DFT results

Crystal, System, Functional, Remark, Result
"Nb- and N-doped o-ZrO2 (Pca2₁), Nb on 3.12% of cation sites and N on 1.56% of anion sites", "stress-free, one quasi-random Zr31NbO63N cell", r2SCAN+rVV10, -, "mean Nb charge state from Bader partitioning, positive for electron loss 2.78 e; mean Zr charge state from Bader partitioning, positive for electron loss 2.69 e; mean O charge state from Bader partitioning, positive for electron loss -1.34 e; mean N charge state from Bader partitioning, positive for electron loss -1.57 e"
"Nb- and N-doped o-ZrO2 (Pca2₁), Nb on 12.5% of cation sites and N on 6.25% of anion sites", "stress-free, one quasi-random Zr28Nb4O60N4 cell", r2SCAN+rVV10, -, "mean Nb charge state from Bader partitioning, positive for electron loss 2.76 e; mean Zr charge state from Bader partitioning, positive for electron loss 2.68 e; mean O charge state from Bader partitioning, positive for electron loss -1.33 e; mean N charge state from Bader partitioning, positive for electron loss -1.54 e"
monoclinic (P21/c) HfO2 with Ca on 3.12% of the cation sites and Nb on 6.25% of the cation sites, "stress-free, one quasi-random Hf29Nb2CaO64 cell", r2SCAN+rVV10, -, "mean Nb charge state from Bader partitioning, positive for electron loss 2.88 e; mean Hf charge state from Bader partitioning, positive for electron loss 2.72 e; mean Ca charge state from Bader partitioning, positive for electron loss 1.57 e; mean O charge state from Bader partitioning, positive for electron loss -1.35 e"
antipolar orthorhombic (Pbca) Hf0.5Zr0.5O2 co-doped with 6.25 cat.% Ca and 12.5 cat.% Nb, "stress-free, one quasi-random Hf13Zr13Nb4Ca2O64 cell", r2SCAN+rVV10, -, "mean Nb charge state from Bader partitioning, positive for electron loss 2.87 e; mean Hf charge state from Bader partitioning, positive for electron loss 2.73 e; mean Zr charge state from Bader partitioning, positive for electron loss 2.69 e; mean Ca charge state from Bader partitioning, positive for electron loss 1.58 e; mean O charge state from Bader partitioning, positive for electron loss -1.33 e"
amorphous Ni60Nb40, without spin, r²SCAN, a learned potential made the glass, "Bader charge of niobium, averaged over all Nb atoms 0.94 e; Bader charge of nickel, averaged over all Ni atoms -0.62 e"
non-polar orthorhombic (Pbcn) HfO2 with Nb on 12.5% of the cation sites and N on 6.25% of the anion sites, "stress-free, one quasi-random Hf28Nb4O60N4 cell", r2SCAN+rVV10, -, "mean Nb charge state from Bader partitioning, positive for electron loss 2.74 e; mean Hf charge state from Bader partitioning, positive for electron loss 2.73 e; mean O charge state from Bader partitioning, positive for electron loss -1.36 e; mean N charge state from Bader partitioning, positive for electron loss -1.53 e"